According to HSE06@PBE, Al4Te2SeS (#156) (under 4 GPa pressure) has a theoretical Eg^dir of 1.974 eV.
At the r2SCAN meta-GGA level, RhAuPb4 (#97) (+0.8% [110] uniaxial strain) shows a DOS within ~0.2 eV of EF of 0.491 states/eV per atom.